When YCu2BiO2Se2 (space group Cmm2) (at 10 GPa) is calculated with HSE06, the calculated minimum vertical band gap is 2.489 eV.
We ran HSE06 on trigonal PbMnWO6 (space group P312, no. 149) (FM configuration) and found that its calculated VBM–CBM gap is 2.03 eV.